Calculated properties

- TiAl3 in I4/mmm, B trapped at a vacancy of Ti: r2SCAN (remark: not checked against measurements; a site further from the vacancy may bind it more) log10 of the vacancies per host atom needed to trap half of the B (100 °C) -3.0, log10 of the vacancies per host atom needed to trap half of the B (400 °C) -2.3, log10 of the vacancies per host atom needed to trap half of the B (800 °C) -2.0
- Ti2AlC in #194, one B atom captured by the Ti monovacancy: RPBE on rescaled r2SCAN geometries (remark: not checked against measurements; the lone vacancy reconstructs, with one Al atom moved from its own site to a site of Ti) log10 of the vacancies per host atom needed to trap half of the B (100 °C) -10.7, log10 of the vacancies per host atom needed to trap half of the B (400 °C) -5.7, log10 of the vacancies per host atom needed to trap half of the B (800 °C) -3.3
- WSi2 in #139, one B atom captured by the W monovacancy: r2SCAN (remark: not checked against measurements) log10 of the vacancies per host atom needed to trap half of the B (100 °C) -12.0, log10 of the vacancies per host atom needed to trap half of the B (400 °C) -7.1, log10 of the vacancies per host atom needed to trap half of the B (800 °C) -4.9
- TiSi in Pnma, B trapped at a vacancy of Ti: RPBE on rescaled r2SCAN geometries (remark: not checked against measurements) log10 of the vacancies per host atom needed to trap half of the B (100 °C) -15.8, log10 of the vacancies per host atom needed to trap half of the B (400 °C) -9.0, log10 of the vacancies per host atom needed to trap half of the B (800 °C) -5.8